Calculated properties

Crystal	System	Functional	Remark	Result
MgSiO$_{3}$ glass	reaction Si-O + HF → Si-F + H-O of one molecule with one Si-O bond, at one 1.61 Å bond picked as typical, with the attacked Si bonded to 4 O, and the leaving O to 2 Si and 1 Mg at angles of 126° and 130° to the bond	rev-vdW-DF2 on r2SCAN+rVV10 geometries	barely checked against measurements; a learned potential made the glass; other bonds change too; probably about 0.2 eV too low, to judge by coupled cluster on molecules; the search is unsure in glasses with a metal; the attacked bond doesn't fully break; a higher saddle may lie on the way	reaction barrier measured from the free molecule and the empty glass 1.34 eV
non-crystalline Si$_{3}$N$_{4}$ with 4.3 surface NH$_{2}$ and 4.3 surface NH per square nanometer	reaction [C2H3O2]* + MoF6 → F* + [C2H3O2]MoF5 at a full inhibitor layer of acetic acid (bound by AcOH + NH2* → C2H3O2* + NH3; 4.3 per nm²), less one molecule per cell,, 1.16 nm² cell	HSE06-D3(BJ)//r2SCAN+rVV10	not checked against measurements; a higher saddle may lie on the way; an unconfirmed saddle; its edge-sharing tetrahedra may be unusually reactive; its electronic state is in doubt; one patch of a glass that a learned potential made; the slab has a lower form	apparent activation energy relative to the separated reactants 0.84 eV; activation barrier relative to the adsorbed state 1.54 eV
bare Cu(111) slab	reaction [C2H3O2]* + MoCl5 → Cl* + [C2H3O2]MoCl4* at a full inhibitor layer of acetic acid (bound by AcOH → C2H3O2* + ½ H2; 6.7 per nm²), less one molecule per cell,, 1.48 nm² cell	optB88-vdW//r2SCAN+rVV10	not checked against measurements; from a constrained structure, not a true saddle; the top may be a constrained point on the way into the layer	apparent activation energy relative to the separated reactants -0.76 eV
methylated amorphous SiO$_{2}$ with 2.8 Si-CH$_{3}$/nm² and 1.4 OH/nm² (model of SiOCH)	reaction C-H* + RuO4 → C-(RuO4·H)* at a full inhibitor layer of (dimethylamino)trimethylsilane (bound by SiMe3(NMe2) + H* → SiC3H9* + C2H7N; 0.7 per nm²), 1.45 nm² cell	HSE06-D3(BJ)//r2SCAN+rVV10	not checked against measurements; one patch of a glass that a learned potential made; the slab may have a lower form	apparent activation energy relative to the separated reactants 0.69 eV; activation barrier relative to the adsorbed state 1.37 eV; ΔE$_{TS}$, inhibited minus uninhibited surface, each at its best site 0.09 eV; ΔE$_{r}$ for forming the adsorbed products from the non-interacting reactants -1.68 eV
bare Ru(0001) slab	reaction [C4H9S]* + HfCp(NMe2)3 → NMe2* + [C4H9S]Hf(C5H5)(NMe2)2 (HfCp(NMe2)3 = (cyclopentadienyl)tris(dimethylamido)hafnium) at a full inhibitor layer of butanethiol (bound by BuSH → C4H9S* + ½ H2; 5.7 per nm²), less one molecule per cell,, 1.57 nm² cell	optB88-vdW//r2SCAN+rVV10	not checked against measurements; from a constrained structure, not a true saddle	apparent activation energy relative to the separated reactants 4.16 eV; activation barrier relative to the adsorbed state 5.08 eV
organosilicate glass (SiCOH) with CH2 as a quarter of its bridges (modelled as Si32C16O48H32)	reaction Si-O + HF → Si-F + H-O of one molecule with one Si-O bond, at one 1.62 Å bond picked for a low transition state, with the attacked Si bonded to 3 O and 1 C, and the leaving O to 2 Si at an angle of 127° to the bond	rev-vdW-DF2 on r2SCAN+rVV10 geometries	barely checked against measurements; the glass is a bond-switching model; probably about 0.2 eV too low, to judge by coupled cluster on molecules; the attacked bond doesn't fully break	reaction barrier measured from the free molecule and the empty glass 0.46 eV; E$_{act}$ with respect to the molecule's most favorable state next to the bond 1.00 eV
AlN(0001) fully covered by NH$_{2}$ and NH$_{3}$ in a 3:1 ratio, one per top Al site	reaction MoCl5 → MoCl4(NH)* + Cl* (in which its Mo-Cl bond parts, with what it took from the surface in brackets), 1.00 nm² cell	optB88-vdW//r2SCAN+rVV10	r2SCAN+rVV10 missed its lab check on barriers; other bonds change too; the polar slab has an unscreened field	apparent activation energy relative to the separated reactants 0.17 eV
amorphous TiO$_{2}$ surface bearing 4.1 OH groups per nm²	reaction O-H* + HfCl4 → O-HfCl3* + HCl at a full inhibitor layer of acetylacetone (enol) (bound by Hacac + OH* → C5H7O2* + H2O; 2.0 per nm²), 1.46 nm² cell	r2SCAN+rVV10	not checked against measurements; one patch of a glass that a learned potential made	apparent activation energy relative to the separated reactants -1.15 eV; activation barrier relative to the adsorbed state 0.78 eV; ΔE$_{TS}$, inhibited minus uninhibited surface, each at its best site 0.32 eV; ΔE$_{r}$ for forming the adsorbed products from the non-interacting reactants -1.44 eV; overall energy change of reaction from isolated reactants to isolated products -0.99 eV
bare Pt(111) slab	reaction [C6H15O3Si]* + Ru(tmm)(CO)3 → [C6H15O3Si]Ru(tmm)(CO)2* + CO (Ru(tmm)(CO)3 = tricarbonyl(trimethylenemethane)ruthenium) at a full inhibitor layer of trimethoxy(propyl)silane (bound by Si(nPr)(OMe)3 → SiC6H15O3* + ½ H2; 1.8 per nm²), 1.67 nm² cell	optB88-vdW//r2SCAN+rVV10	not checked against measurements; an unconfirmed saddle	apparent activation energy relative to the separated reactants 1.07 eV; activation barrier relative to the adsorbed state 1.78 eV
amorphous Al2O3 with 7.2 OH per nm²	reaction Mo(cht)(CO)3 → Mo(cht)(CO)2* + CO (Mo(cht)(CO)3 = tricarbonyl(cycloheptatriene)molybdenum) at a full inhibitor layer of ethanol (bound by EtOH + OH* → C2H5O* + H2O; 5.4 per nm²), less one molecule per cell,, 1.11 nm² cell	rev-vdW-DF2//r2SCAN+rVV10	not checked against measurements; from a constrained structure, not a true saddle; one patch of a glass that a learned potential made; the slab has a lower form	apparent activation energy relative to the separated reactants 2.63 eV; activation barrier relative to the adsorbed state 3.47 eV; ΔE$_{TS}$, inhibited minus uninhibited surface, each at its best site 2.20 eV
non-crystalline SiCN hydrogenated to 39 at.% H (cell formula Si$_{36}$N$_{22}$C$_{28}$H$_{54}$)	reaction Si-C + H2O → Si-OH + H-C of one molecule with one Si-C bond, mean over 3 typical bonds	rev-vdW-DF2 on r2SCAN+rVV10 geometries	barely checked against measurements; the glass is a bond-switching model; probably about 0.2 eV too low, to judge by coupled cluster on molecules	reaction barrier measured from the free molecule and the empty glass 2.28 eV; E$_{act}$ with respect to the molecule's most favorable state next to the bond 2.59 eV
amorphous HfSiO4	reaction Hf-O + NH3 → Hf-NH2 + H-O of one molecule with one Hf-O bond, at one 1.93 Å bond picked for a low transition state, with the attacked Hf bonded to 6 O, and the leaving O to 2 Hf at an angle of 144° to the bond	r2SCAN+rVV10	barely checked against measurements; a learned potential made the glass; other bonds change too; probably about 0.2 eV too low, to judge by coupled cluster on molecules; the search is unsure in glasses with a metal; the attacked bond doesn't fully break	reaction barrier measured from the free molecule and the empty glass -0.29 eV
amorphous HfO2 with 6.7 OH per nm²	reaction O-H* + HfCp2Cl2 → O-Hf(C5H5)2Cl* + HCl (HfCp2Cl2 = dichlorobis(cyclopentadienyl)hafnium) at a full inhibitor layer of aniline (bound by aniline + OH* → C6H6N* + H2O; 4.2 per nm²), less one molecule per cell,, 1.19 nm² cell	optB88-vdW//r2SCAN+rVV10	not checked against measurements; from a constrained structure, not a true saddle; one patch of a glass that a learned potential made	apparent activation energy relative to the separated reactants 0.57 eV; activation barrier relative to the adsorbed state 1.68 eV; ΔE$_{TS}$, inhibited minus uninhibited surface, each at its best site 1.25 eV
hydroxylated monoclinic ZrO2(-111), with 4.5 bridging OH per nm²	reaction O-H* + HfCl4 → O-HfCl3* + HCl at a full inhibitor layer of aniline (bound by aniline + OH* → C6H6N* + H2O; 2.3 per nm²), less one molecule per cell,, 1.33 nm² cell	ωB97M-V//r2SCAN+rVV10	not checked against measurements; from a constrained structure, not a true saddle; the true top may be higher	apparent activation energy relative to the separated reactants -2.08 eV; activation barrier relative to the adsorbed state 1.11 eV; ΔE$_{TS}$, inhibited minus uninhibited surface, each at its best site 0.33 eV
bare W(110) slab	reaction [C5H4N]* + Hf(NEtMe)4 → NEtMe* + [C5H4N]Hf(NEtMe)3* (Hf(NEtMe)4 = tetrakis(ethylmethylamido)hafnium) at a full inhibitor layer of pyridine (bound by pyridine → C5H4N* + ½ H2; 4.7 per nm²), 1.48 nm² cell	rev-vdW-DF2//r2SCAN+rVV10	not checked against measurements; a structure isn't fully relaxed; from a constrained structure, not a true saddle	apparent activation energy relative to the separated reactants 5.91 eV; activation barrier relative to the adsorbed state 6.53 eV
bare Mo(110) slab	reaction Ru(EtCp)(dmpd) → Ru(EtCp)* + dmpd* (Ru(EtCp)(dmpd) = (2,4-dimethylpentadienyl)(ethylcyclopentadienyl)ruthenium), 1.12 nm² cell	rev-vdW-DF2//r2SCAN+rVV10	r2SCAN+rVV10 missed its lab check on barriers; a higher saddle may lie on the way	apparent activation energy relative to the separated reactants -2.69 eV; highest energy barrier from a minimum lying on the path itself 0.89 eV